| compound | symmetry | system | measured | functional | remark | electron affinity χ [eV] |
|---|---|---|---|---|---|---|
| low cristobalite (silica) | - | (001) surface plane, 8.8 Å film | SiO2 (amorphous): electron affinity 0.9 eV (300 K, approximate) | HSE06@PBE | - | 3.92 |
| lead bromide | #156 | two-dimensional crystal, 4 layers | - | rVV10 | doubtful | 4.56 |